Calculated properties

CdHgZn2Se4 (Pm)
functional: HSE06
theoretical energy gap: 1.28 eV